Relaxed structures from a DFT study of an ordered monolayer of the thiol C6H5F9S (R-SH → RS* + H*, R = 1H,1H,2H,2H-perfluorohexyl, H* on a surface anion) on bare rutile SnO2(110)

They can include metastable forms, forms that only their symmetry keeps from distorting, and reference structures, such as a clean host or a free molecule. Many lattices were held, and may come from another functional. Learned potentials proposed many of the starting structures, and made any amorphous part.

A slab (12 C, 18 F, 10 H, 48 O, 2 S and 24 Sn atoms), relaxed in rev-vdW-DF2 with the first 36 atoms held:
114
Lattice="-9.0874 1.8329 0 1.2239 -7.3316 0 0 0 42" pbc="T T F"
O -0.701 -4.583 1
O -7.167 -0.917 1
O -4.546 0.916 1
Sn -2.011 -5.499 2.164
Sn 0.61 -3.666 2.164
Sn -5.856 0 2.164
O -5.841 -5.604 2.286
O -3.22 -3.771 2.286
O -7.269 -3.562 2.285
O -0.599 -1.938 2.286
O -4.648 -1.729 2.285
O -2.027 0.104 2.285
Sn -5.245 -3.666 2.57
Sn -2.623 -1.833 2.57
Sn -0.002 0 2.57
O -0.701 -4.583 3.616
O -7.167 -0.917 3.616
O -4.546 0.916 3.616
O -5.245 -3.666 4.556
O -2.624 -1.833 4.556
O -0.003 0 4.556
Sn -0.701 -4.582 5.634
Sn -7.167 -0.917 5.634
Sn -4.546 0.916 5.634
O -1.258 -6.576 5.745
O -2.765 -4.422 5.744
O -7.725 -2.91 5.745
O -0.144 -2.589 5.744
O -5.103 -1.077 5.745
O -6.61 1.077 5.744
Sn -6.555 -4.582 5.898
Sn -3.934 -2.749 5.898
Sn -1.313 -0.916 5.898
O -5.245 -3.666 7.166
O -2.623 -1.833 7.166
O -0.002 0 7.166
O -7.152 -0.94 7.747
O -3.266 -6.415 7.789
O -0.717 -4.633 7.79
Sn 0.593 -3.695 9.048
Sn -5.822 0.009 9.05
O -5.801 -5.662 9.119
Sn -2.004 -5.51 9.208
O -3.173 -3.824 9.156
Sn -5.23 -3.684 9.236
O -7.296 -3.526 9.208
O -0.564 -1.994 9.177
O -4.67 -1.689 9.216
Sn -9.072 1.819 9.245
Sn -2.616 -1.852 9.264
O -2.047 0.132 9.273
O -7.192 -0.88 10.329
O -0.687 -4.539 10.514
O -4.589 0.922 10.518
O -5.172 -3.776 11.26
O -2.579 -1.958 11.347
O -8.998 1.765 11.309
Sn -7.132 -0.946 12.305
O -7.661 -2.895 12.439
O -1.234 -6.623 12.467
O -5.114 -1.132 12.486
Sn -1.281 -0.946 12.583
Sn -6.49 -4.595 12.655
Sn -0.647 -4.624 12.655
O -2.709 -4.464 12.707
Sn -3.956 -2.831 12.68
O -0.048 -2.597 12.741
Sn -4.531 0.877 12.673
O -6.638 0.977 12.68
O -5.282 -3.653 13.942
O 1.201 -7.324 13.979
O -2.576 -1.855 14.003
H 0.693 -6.618 14.526
H -2.957 -1.243 14.688
H -7.167 -2.305 14.86
S -0.354 -4.993 15.141
S -4.586 0.409 15.129
H 0.049 -2.159 15.308
H -2.998 -4.544 15.461
H -4.708 -4.994 15.642
C -7.953 -2.197 15.624
H -7.326 -0.121 15.743
C -3.682 -5.283 15.898
C -8.231 -0.724 15.938
H -7.554 -2.721 16.508
F -7.13 -5.517 17.058
F -1.323 -0.836 17.141
C -3.492 -5.337 17.411
F -3.227 -2.964 17.444
C -8.599 -0.523 17.389
H -2.436 -5.509 17.674
C -0.068 -0.935 17.693
F -5.264 -3.764 17.758
F -0.463 -3.265 17.788
H -4.094 -6.138 17.87
C -3.926 -4.01 18.016
F -7.486 -0.728 18.193
F 0.623 -5.587 18.757
C -0.136 -0.559 19.207
F -1.08 -6.857 19.33
C 0.237 -6.625 19.537
F -4.33 -1.606 19.538
C -3.731 -3.929 19.563
F -7.955 1.514 19.646
F -2.39 -3.815 19.819
F -0.657 -1.602 19.912
F -4.164 -5.104 20.119
F -5.82 -3.057 20.315
C -4.491 -2.755 20.265
F 0.415 -6.29 20.829
C -4.03 -2.453 21.727
F -2.797 -1.905 21.748
F -4.896 -1.577 22.286
F -4.022 -3.587 22.464

A slab (12 C, 18 F, 10 H, 48 O, 2 S and 24 Sn atoms), relaxed in rev-vdW-DF2 with the first 36 atoms held:
114
Lattice="7.8635 5.4987 0 -3.8451 5.4987 0 0 0 42" pbc="T T F"
O 0.697 4.582 1
O 3.318 6.415 1
O 5.939 8.248 1
Sn -0.614 3.666 2.164
Sn 2.007 5.498 2.164
Sn 4.628 7.331 2.164
O 0.594 1.937 2.285
O 3.216 3.77 2.285
O -1.823 5.394 2.286
O 5.837 5.603 2.285
O 0.799 7.226 2.286
O 3.42 9.059 2.286
Sn 2.619 1.833 2.57
Sn 5.24 3.666 2.57
Sn 7.861 5.499 2.57
O 0.697 4.582 3.616
O 3.318 6.415 3.616
O 5.939 8.248 3.616
O 2.619 1.833 4.556
O 5.24 3.666 4.556
O 7.861 5.499 4.556
Sn 0.696 4.582 5.634
Sn 3.317 6.415 5.634
Sn 5.939 8.248 5.634
O 0.139 2.589 5.745
O 2.76 4.421 5.745
O -1.367 4.743 5.744
O 5.381 6.254 5.745
O 1.254 6.576 5.744
O 3.875 8.409 5.744
Sn 1.308 0.917 5.898
Sn 3.929 2.749 5.898
Sn 6.551 4.582 5.898
O 2.619 1.833 7.166
O 5.24 3.666 7.166
O 7.861 5.499 7.166
O 0.717 4.556 7.746
O 3.371 6.413 7.786
O 5.923 8.198 7.786
Sn -0.625 3.636 9.047
O -1.784 5.328 9.114
Sn 2.039 5.501 9.052
O 0.847 7.17 9.123
O 0.569 1.971 9.201
O 3.193 3.805 9.212
Sn -1.211 7.308 9.236
Sn 4.64 7.318 9.19
O 3.459 9.006 9.214
Sn -3.825 5.485 9.259
O 5.822 5.629 9.275
Sn 1.402 9.141 9.261
O 0.669 4.613 10.338
O -1.909 2.789 10.505
O 3.285 6.418 10.497
O -3.725 5.441 11.332
O -1.162 7.21 11.262
O 1.416 9.043 11.335
Sn 0.716 4.567 12.324
O 2.732 4.37 12.445
O 5.409 6.21 12.442
O 0.214 2.602 12.483
Sn -1.869 2.7 12.632
Sn 3.334 6.371 12.624
O 1.246 6.507 12.624
Sn 2.74 10.046 12.56
Sn -2.452 6.408 12.704
Sn 0.039 8.178 12.677
O 3.907 8.374 12.686
O -1.276 4.698 12.755
O 2.605 1.861 13.987
O 5.238 3.699 13.968
O 4.014 10.959 13.989
H 7.356 6.156 14.544
H 4.829 4.343 14.612
H 0.629 3.192 15.133
S 3.213 5.856 15.061
S 6.219 7.788 15.109
H 3.484 8.246 15.342
H -0.602 4.444 15.565
C -0.297 3.394 15.696
C 2.958 7.465 15.905
H 1.88 7.671 15.887
F 2.258 3.476 17.032
C -0.081 3.069 17.18
H 0.095 1.988 17.317
C 3.469 7.423 17.342
F 4.395 9.628 17.262
H 4.497 7.031 17.388
F 0.95 5.174 17.642
C 1.122 3.799 17.743
H -0.964 3.347 17.773
F 2.242 9.431 17.759
C 3.473 8.823 17.923
H 2.832 6.787 17.974
F 3.539 4.557 19.141
C 1.404 3.466 19.24
F 1.836 2.167 19.294
F 7.304 5.736 19.438
C 3.823 8.865 19.442
F -2.313 4.988 19.591
F 4.859 7.99 19.671
F 0.23 3.557 19.94
C 2.457 4.368 19.958
C 4.261 10.264 19.98
F 2.735 8.428 20.144
F 1.89 5.584 20.218
F 3.761 2.708 21.111
C 2.997 3.803 21.312
C 4.204 10.428 21.531
F 0.773 0.6 21.871
F 3.756 4.754 21.903
F 6.773 4.947 21.97
F 1.975 3.485 22.137
F 4.867 9.415 22.135

A slab (12 C, 18 F, 10 H, 48 O, 2 S and 24 Sn atoms), relaxed in rev-vdW-DF2 with the first 36 atoms held:
114
Lattice="-9.0874 1.8329 0 1.2239 -7.3316 0 0 0 42" pbc="T T F"
O -0.701 -4.583 1
O -7.167 -0.917 1
O -4.546 0.916 1
Sn -2.011 -5.499 2.164
Sn 0.61 -3.666 2.164
Sn -5.856 0 2.164
O -5.841 -5.604 2.286
O -3.22 -3.771 2.286
O -7.269 -3.562 2.285
O -0.599 -1.938 2.286
O -4.648 -1.729 2.285
O -2.027 0.104 2.285
Sn -5.245 -3.666 2.57
Sn -2.623 -1.833 2.57
Sn -0.002 0 2.57
O -0.701 -4.583 3.616
O -7.167 -0.917 3.616
O -4.546 0.916 3.616
O -5.245 -3.666 4.556
O -2.624 -1.833 4.556
O -0.003 0 4.556
Sn -0.701 -4.582 5.634
Sn -7.167 -0.917 5.634
Sn -4.546 0.916 5.634
O -1.258 -6.576 5.745
O -2.765 -4.422 5.744
O -7.725 -2.91 5.745
O -0.144 -2.589 5.744
O -5.103 -1.077 5.745
O -6.61 1.077 5.744
Sn -6.555 -4.582 5.898
Sn -3.934 -2.749 5.898
Sn -1.313 -0.916 5.898
O -5.245 -3.666 7.166
O -2.623 -1.833 7.166
O -0.002 0 7.166
O -0.704 -4.577 7.743
O -7.139 -0.883 7.788
O -4.585 0.892 7.788
Sn -2.039 -5.514 9.037
Sn -8.455 -1.812 9.045
Sn 1.222 -7.325 9.25
O -5.815 -5.65 9.201
O -3.188 -3.813 9.173
Sn -5.249 -3.661 9.246
O -7.307 -3.513 9.157
O -0.57 -1.977 9.214
O -4.679 -1.674 9.193
Sn -5.863 0.002 9.218
O -2.063 0.148 9.199
Sn -2.631 -1.833 9.254
O -0.705 -4.584 10.325
O -3.288 -6.374 10.51
O -7.198 -0.967 10.515
O -7.868 -5.44 11.315
O -5.251 -3.649 11.275
O -2.646 -1.857 11.327
Sn -0.702 -4.586 12.299
O -6.623 1.069 12.465
O -1.215 -6.528 12.584
Sn -3.34 -6.378 12.649
O -0.205 -2.63 12.558
O -5.113 -1.059 12.552
Sn -1.312 -0.904 12.58
Sn -6.513 -4.559 12.676
O -2.68 -4.383 12.71
O -7.814 -2.934 12.705
Sn -3.987 -2.755 12.681
Sn -7.179 -0.927 12.674
O -5.229 -3.689 13.951
O -2.595 -1.8 13.998
O -9.076 1.773 13.993
H -8.554 1.082 14.53
H -2.992 -1.133 14.632
H -0.717 -2.988 15.096
S -7.392 -0.61 15.149
S -4.423 0.514 15.091
H -2.764 -4.434 15.367
H 0.293 -4.373 15.647
C 0.15 -3.281 15.707
C -3.048 -5.259 16.036
H -5.126 -4.654 15.991
F -1.526 -1.084 16.608
C -4.378 -4.956 16.738
H -2.239 -5.425 16.764
F -3.694 -2.704 17.142
F -8.524 1.235 17.133
C -0.095 -2.915 17.178
H -4.744 -5.844 17.277
C -0.475 -1.465 17.424
F -6.499 -3.224 17.516
H -0.916 -3.538 17.569
C -4.213 -3.843 17.746
H -8.291 -1.301 17.784
F 0.189 -6.152 18.463
C -5.527 -3.414 18.466
F -5.557 -1.028 18.476
F -2.92 0.029 18.607
F -3.311 -4.229 18.724
C -0.873 -1.171 18.909
C -1.665 0.16 19.128
F -5.916 -4.441 19.284
C -5.437 -2.102 19.318
F -1.636 -2.197 19.386
F -8.807 0.7 19.648
F -7.762 -2.133 19.935
F -4.232 -2.044 19.949
C -6.515 -1.937 20.436
C -0.607 -6.729 20.618
F -1.371 -5.612 20.648
F -6.443 -0.679 20.924
F 0.585 -6.453 21.185
F -2.442 -0.363 21.339
F -6.306 -2.803 21.445

A slab (12 C, 18 F, 10 H, 48 O, 2 S and 24 Sn atoms), relaxed in rev-vdW-DF2 with the first 36 atoms held:
114
Lattice="-9.0874 1.8329 0 1.2239 -7.3316 0 0 0 42" pbc="T T F"
O -0.701 -4.583 1
O -7.167 -0.917 1
O -4.546 0.916 1
Sn -2.011 -5.499 2.164
Sn 0.61 -3.666 2.164
Sn -5.856 0 2.164
O -5.841 -5.604 2.286
O -3.22 -3.771 2.286
O -7.269 -3.562 2.285
O -0.599 -1.938 2.286
O -4.648 -1.729 2.285
O -2.027 0.104 2.285
Sn -5.245 -3.666 2.57
Sn -2.623 -1.833 2.57
Sn -0.002 0 2.57
O -0.701 -4.583 3.616
O -7.167 -0.917 3.616
O -4.546 0.916 3.616
O -5.245 -3.666 4.556
O -2.624 -1.833 4.556
O -0.003 0 4.556
Sn -0.701 -4.582 5.634
Sn -7.167 -0.917 5.634
Sn -4.546 0.916 5.634
O -1.258 -6.576 5.745
O -2.765 -4.422 5.744
O -7.725 -2.91 5.745
O -0.144 -2.589 5.744
O -5.103 -1.077 5.745
O -6.61 1.077 5.744
Sn -6.555 -4.582 5.898
Sn -3.934 -2.749 5.898
Sn -1.313 -0.916 5.898
O -5.245 -3.666 7.166
O -2.623 -1.833 7.166
O -0.002 0 7.166
O -7.175 -0.898 7.746
O -3.303 -6.372 7.79
O -0.756 -4.582 7.792
Sn 0.578 -3.671 9.044
Sn -5.838 0.024 9.05
O -7.31 -3.502 9.127
Sn 1.21 -7.314 9.239
O -5.813 -5.642 9.202
Sn -2.02 -5.49 9.206
O -0.574 -1.975 9.2
O -4.683 -1.679 9.183
O -2.07 0.161 9.168
O -3.201 -3.802 9.274
Sn -5.263 -3.657 9.253
Sn -2.628 -1.815 9.258
O -7.153 -0.945 10.331
O -0.656 -4.579 10.518
O -4.565 0.88 10.51
O 1.165 -7.219 11.268
O -5.347 -3.626 11.328
O -2.635 -1.74 11.327
Sn -7.184 -0.883 12.31
O -2.805 -4.403 12.485
O -0.11 -2.516 12.481
O -6.663 1.061 12.507
Sn -3.951 -2.734 12.569
O -5.176 -1.103 12.605
O -1.301 -6.519 12.676
Sn -6.624 -4.577 12.687
Sn -0.72 -4.519 12.652
Sn -1.294 -0.827 12.677
Sn -4.576 0.92 12.651
O -7.701 -2.792 12.772
O 1.204 -7.29 13.97
O -5.195 -3.689 14.006
O -2.672 -1.8 13.974
H -2.171 -2.504 14.53
H -4.732 -4.362 14.59
H -8.289 -0.725 15.029
S -1.081 -4.113 15.104
S -5.188 0.9 15.09
H -7.563 -3.361 15.303
H -2.838 0.452 15.518
C 0.458 -3.34 15.728
H -6.533 -2.042 15.915
C -7.52 -2.523 16.014
C -3.739 0.498 16.142
H -3.976 -1.672 16.229
H 0.159 -2.8 16.641
H -2.395 -5.991 16.837
F -6.939 -5.291 16.831
C -3.934 -0.811 16.914
F -1.574 -1.032 17.152
F -5.355 -3.804 17.271
C -7.615 -3.098 17.41
H -4.859 -0.791 17.51
F 0.207 -5.417 17.658
C -6.602 -4.252 17.654
F -2.72 -3.363 17.899
C -2.762 -0.994 17.868
F -7.374 -2.122 18.355
F -6.916 0.378 18.463
C -2.819 -2.28 18.742
F -2.696 0.077 18.729
F -4.199 -5.486 19.101
C -6.499 -4.783 19.119
F -0.494 -2.407 19.246
C -5.459 -5.931 19.317
F -4.04 -2.303 19.358
F -7.722 -5.254 19.493
C -1.724 -2.432 19.846
F -1.558 -4.831 19.925
F -6.144 -3.781 19.97
F -6.767 0.938 20.581
C -1.777 -3.746 20.694
F -1.822 -1.397 20.727
F -2.969 -3.877 21.319
F -0.803 -3.68 21.631

A slab (6 C, 9 F, 5 H, 32 O, 1 S and 16 Sn atoms), relaxed in rev-vdW-DF2 with the first 24 atoms held:
69
Lattice="-6.4663 3.6658 0 -5.2423 -3.6658 0 0 0 42" pbc="T T F"
O -7.167 -0.917 1
O -4.546 0.916 1
Sn -5.856 0 2.164
Sn -3.235 1.833 2.164
O -4.648 -1.729 2.285
O -9.686 -0.105 2.286
O -2.027 0.104 2.285
O -7.065 1.728 2.286
Sn -2.623 -1.833 2.57
Sn -0.002 0 2.57
O -7.167 -0.917 3.616
O -4.546 0.916 3.616
O -2.624 -1.833 4.556
O -0.003 0 4.556
Sn -7.167 -0.917 5.634
Sn -4.546 0.916 5.634
O -5.103 -1.077 5.745
O -9.231 -0.756 5.744
O -2.482 0.756 5.745
O -6.61 1.077 5.744
Sn -3.934 -2.749 5.898
Sn -1.313 -0.916 5.898
O -2.623 -1.833 7.166
O -0.002 0 7.166
O -7.171 -0.914 7.768
O -4.557 0.937 7.767
Sn -8.463 -1.816 9.088
Sn -5.878 -0.004 9.078
Sn -5.249 -3.656 9.242
O -4.681 -1.671 9.167
O -9.649 -0.143 9.207
O -2.068 0.155 9.174
O -7.044 1.684 9.21
Sn -2.631 -1.823 9.278
O -4.545 0.906 10.37
O -7.151 -0.925 10.51
O -5.281 -3.595 11.273
O -2.655 -1.801 11.361
Sn -4.572 0.962 12.354
O -9.268 -0.766 12.567
O -2.572 0.756 12.611
O -6.582 1.103 12.572
Sn -3.983 -2.741 12.691
Sn -7.167 -0.917 12.678
Sn -1.298 -0.867 12.673
O -5.072 -0.973 12.752
O -5.294 -3.603 13.94
O -9.073 1.834 14.026
H -8.609 1.183 14.635
S -7.675 -0.769 15.116
H -5.258 -0.636 15.454
H -5.955 -3.021 15.841
C -6.121 -0.883 16.088
C -5.997 -2.293 16.668
F -3.622 -2.096 16.789
F -5.593 2.61 16.816
H -6.2 -0.121 16.877
H -6.862 -2.527 17.303
C -4.749 -2.479 17.499
C -11.019 -0.293 17.944
F -3.86 0.981 18.032
F -8.685 -0.022 18.441
F -4.779 -1.703 18.643
F -6.935 2.957 18.55
C -9.839 -0.578 18.927
C -4.306 1.572 19.169
F -5.417 0.931 19.588
F -10.121 -0.022 20.138
F -3.346 1.451 20.111

A slab (6 C, 9 F, 5 H, 32 O, 1 S and 16 Sn atoms), relaxed in rev-vdW-DF2 with the first 24 atoms held:
69
Lattice="5.2423 3.6658 0 -3.8451 5.4987 0 0 0 42" pbc="T T F"
O 0.697 4.582 1
O 3.318 6.415 1
Sn -0.614 3.666 2.164
Sn 2.007 5.498 2.164
O 0.594 1.937 2.285
O 3.216 3.77 2.285
O -1.823 5.394 2.286
O 0.799 7.226 2.286
Sn 2.619 1.833 2.57
Sn 5.24 3.666 2.57
O 0.697 4.582 3.616
O 3.318 6.415 3.616
O 2.619 1.833 4.556
O 5.24 3.666 4.556
Sn 0.696 4.582 5.634
Sn 3.317 6.415 5.634
O 0.139 2.589 5.745
O 2.76 4.421 5.745
O -1.367 4.743 5.744
O 1.254 6.576 5.744
Sn 1.308 0.917 5.898
Sn 3.93 2.749 5.898
O 2.619 1.833 7.166
O 5.24 3.666 7.166
O 0.715 4.556 7.76
O 3.333 6.394 7.764
Sn -0.589 3.666 9.075
Sn 1.997 5.476 9.074
O 0.829 7.162 9.148
O 0.573 1.976 9.229
O 3.187 3.806 9.228
O -1.771 5.344 9.156
Sn 1.41 9.144 9.24
Sn -1.215 7.319 9.29
O 3.292 6.452 10.363
O 0.685 4.599 10.491
O 1.47 9.056 11.269
O -1.168 7.264 11.38
Sn 3.323 6.4 12.346
O 0.101 2.551 12.472
O 2.811 4.441 12.518
Sn 0.721 4.537 12.638
O -1.361 4.661 12.746
Sn -2.558 6.364 12.678
O 1.321 6.539 12.696
Sn 0.159 8.251 12.712
O -0.021 0.066 13.97
O -1.215 7.315 14.021
H 2.156 2.53 14.578
H -0.899 2.875 15.12
S 1.123 4.251 15.093
H -1.673 5.312 15.58
C -0.393 3.55 15.831
F 1.884 7.096 16.045
C -1.33 4.632 16.373
H -0.035 2.914 16.653
C -2.548 3.997 17.011
F 0.205 0.611 17.117
H -0.804 5.232 17.132
F 3.388 2.732 17.222
C -3.429 4.968 17.844
F 3.078 6.643 17.863
C 0.413 8.062 18.262
F 0.508 6.723 18.529
F -2.731 5.313 18.974
F 3.687 4.576 19.435
C 3.63 3.231 19.527
F 2.332 2.855 19.62
F 0.426 8.335 20.646

A slab (6 C, 9 F, 5 H, 32 O, 1 S and 16 Sn atoms), relaxed in rev-vdW-DF2 with the first 24 atoms held:
69
Lattice="-6.4663 3.6658 0 -5.2423 -3.6658 0 0 0 42" pbc="T T F"
O -7.167 -0.917 1
O -4.546 0.916 1
Sn -5.856 0 2.164
Sn -3.235 1.833 2.164
O -4.648 -1.729 2.285
O -9.686 -0.105 2.286
O -2.027 0.104 2.285
O -7.065 1.728 2.286
Sn -2.623 -1.833 2.57
Sn -0.002 0 2.57
O -7.167 -0.917 3.616
O -4.546 0.916 3.616
O -2.624 -1.833 4.556
O -0.003 0 4.556
Sn -7.167 -0.917 5.634
Sn -4.546 0.916 5.634
O -5.103 -1.077 5.745
O -9.231 -0.756 5.744
O -2.482 0.756 5.745
O -6.61 1.077 5.744
Sn -3.934 -2.749 5.898
Sn -1.313 -0.916 5.898
O -2.623 -1.833 7.166
O -0.002 0 7.166
O -7.165 -0.918 7.765
O -4.534 0.898 7.763
Sn -8.455 -1.827 9.076
Sn -5.871 -0.018 9.079
O -4.685 -1.691 9.208
O -9.653 -0.161 9.175
O -2.048 0.15 9.207
O -7.023 1.678 9.176
Sn -9.084 1.825 9.246
Sn -6.462 3.656 9.283
O -4.547 0.921 10.36
O -7.177 -0.908 10.508
O -9.051 1.775 11.278
O -6.448 3.642 11.37
Sn -4.522 0.877 12.337
O -5.067 -1.055 12.597
O -2.518 0.725 12.582
O -6.515 1.077 12.639
O -9.266 -0.852 12.704
Sn -7.17 -0.919 12.675
Sn -10.35 0.917 12.693
Sn -7.79 2.698 12.698
O -5.252 -3.65 14.043
O -9.046 1.77 13.957
H -5.726 -2.982 14.631
S -6.813 -1.096 15.13
H -9.226 -0.949 15.224
H -3.433 0.137 15.227
C -8.465 -1.42 15.861
C -3.584 0.78 16.113
H -4.655 0.73 16.384
F -3.704 -1.979 16.688
H -8.465 -0.864 16.807
F -1.496 -0.138 16.86
C -2.795 0.148 17.249
C -3.439 -1.175 17.767
F -8.008 1.085 18.096
F -2.708 1.014 18.32
F -4.634 -0.856 18.363
F -10.444 -0.292 18.599
C -9.049 1.661 18.777
C -9.821 0.507 19.501
F -2.073 -1.187 19.74
F -8.934 -0.239 20.196
F -4.273 -2.669 20.357

A slab (12 C, 18 F, 10 H, 80 O, 2 S and 40 Sn atoms), relaxed in rev-vdW-DF2 with the first 60 atoms held:
162
Lattice="-14.3298 -1.8329 0 1.2239 -7.3316 0 0 0 42" pbc="T T F"
O -3.322 -6.416 1
O -12.409 -4.583 1
O -0.701 -4.583 1
O -9.788 -2.75 1
O -7.167 -0.917 1
Sn -4.632 -7.332 2.164
Sn -2.011 -5.499 2.164
Sn -11.099 -3.666 2.164
Sn 0.61 -3.666 2.164
Sn -8.477 -1.833 2.164
O -8.462 -7.437 2.286
O -12.511 -7.227 2.285
O -0.803 -7.227 2.285
O -5.841 -5.604 2.286
O -9.89 -5.394 2.285
O -3.22 -3.771 2.286
O -7.269 -3.561 2.285
O -12.307 -1.938 2.286
O -0.599 -1.938 2.286
O -4.648 -1.729 2.285
Sn -10.487 -7.332 2.57
Sn -7.866 -5.499 2.57
Sn -5.245 -3.666 2.57
Sn -2.623 -1.833 2.57
Sn -0.002 0 2.57
O -3.322 -6.416 3.616
O -12.409 -4.583 3.616
O -0.701 -4.583 3.616
O -9.788 -2.75 3.616
O -7.167 -0.917 3.616
O -10.487 -7.331 4.556
O -7.866 -5.498 4.556
O -5.245 -3.666 4.556
O -2.624 -1.833 4.556
O -0.003 0 4.556
Sn -3.322 -6.415 5.634
Sn -12.41 -4.582 5.634
Sn -0.701 -4.582 5.634
Sn -9.788 -2.749 5.634
Sn -7.167 -0.916 5.634
O -8.007 -8.088 5.744
O -12.967 -6.576 5.745
O -1.258 -6.576 5.745
O -5.386 -6.255 5.744
O -10.346 -4.743 5.745
O -2.765 -4.422 5.744
O -7.725 -2.91 5.745
O -11.852 -2.589 5.744
O -0.144 -2.589 5.744
O -5.103 -1.077 5.745
Sn -11.798 -8.248 5.898
Sn -9.176 -6.415 5.898
Sn -6.555 -4.582 5.898
Sn -3.934 -2.749 5.898
Sn -1.313 -0.916 5.898
O -10.487 -7.332 7.166
O -7.866 -5.499 7.166
O -5.245 -3.666 7.166
O -2.623 -1.833 7.166
O -0.002 0 7.166
O -3.367 -6.422 7.742
O -0.676 -4.544 7.742
O -5.957 -8.226 7.773
O -12.422 -4.574 7.776
O -9.802 -2.725 7.766
Sn -2.016 -5.493 8.958
Sn -4.664 -7.339 9.111
Sn -13.703 -5.475 9.115
Sn -11.119 -3.668 9.077
Sn -8.465 -1.813 9.083
O -4.693 -1.666 9.132
O -8.43 -7.472 9.23
O -12.558 -7.174 9.173
O -0.841 -7.171 9.152
O -5.817 -5.643 9.232
O -9.926 -5.336 9.16
O -3.187 -3.818 9.167
O -7.307 -3.506 9.177
O -12.287 -1.982 9.224
O -0.568 -1.977 9.229
Sn -10.497 -7.319 9.251
Sn 1.209 -7.322 9.284
Sn -7.874 -5.484 9.284
Sn -5.247 -3.648 9.271
Sn -2.639 -1.826 9.26
O -3.277 -6.408 10.355
O -0.726 -4.62 10.355
O -9.777 -2.771 10.371
O -12.381 -4.6 10.52
O -7.161 -0.937 10.518
O -10.552 -7.249 11.286
O -5.25 -3.568 11.311
O -2.704 -1.803 11.297
O 1.17 -7.286 11.364
O -7.918 -5.427 11.366
Sn -3.321 -6.382 12.347
Sn -0.735 -4.568 12.348
Sn -9.805 -2.713 12.353
O -5.343 -6.198 12.493
O -0.188 -2.627 12.497
O -8.049 -8.102 12.565
O -11.822 -2.559 12.572
Sn -11.795 -8.203 12.706
Sn -5.947 -8.206 12.687
O -13.079 -6.582 12.691
O -1.288 -6.515 12.695
Sn -9.236 -6.409 12.696
Sn -12.423 -4.577 12.678
Sn -6.535 -4.51 12.688
O -2.751 -4.449 12.661
O -7.814 -2.88 12.716
O -5.085 -0.957 12.726
Sn -1.384 -0.944 12.679
O -10.325 -4.637 12.776
Sn -3.956 -2.719 12.811
O -10.534 -7.275 13.965
O -7.834 -5.551 14.015
O -5.282 -3.652 13.99
O -2.598 -1.836 13.989
O -0.009 -0.045 14.009
H -7.373 -6.275 14.559
H -13.901 -2.605 14.567
H -4.707 -6.024 14.963
S -12.919 -4.382 15.121
H -10.989 -2.912 15.121
S -6.207 -7.942 15.162
F -2.24 -5.716 15.401
H -4.387 -0.792 15.448
C -4.904 -6.793 15.726
H -10.189 -5.32 15.789
F -8.585 -3.305 15.833
C -11.479 -3.553 15.869
F 0.337 -5.585 16.148
C -3.619 -7.471 16.212
C -10.493 -4.537 16.503
F -2.052 -0.642 16.523
C -2.609 -6.397 16.567
H -5.373 -6.259 16.562
H -11.889 -2.877 16.633
C -9.264 -3.772 16.946
F -6.128 -3.922 16.952
H -5.042 -0.757 17.102
C -1.307 -6.918 17.245
F -7.99 -5.767 17.16
C -0.152 -5.875 17.389
F -3.161 -5.454 17.405
H -10.95 -5.034 17.373
F -9.632 -2.664 17.69
C -8.255 -4.583 17.804
F -13.99 -2.018 17.792
F -0.627 -4.727 17.956
C -6.885 -3.877 18.087
F -12.29 -7.239 18.175
C -13.267 -8.177 18.254
F -7.088 -2.568 18.423
F -1.649 -7.371 18.496
F -5.887 -5.849 19.032
F -8.859 -4.879 18.998
C -6.044 -4.516 19.24
F -4.825 -3.935 19.264
F 0.721 -6.495 19.548
F -6.632 -4.329 20.439
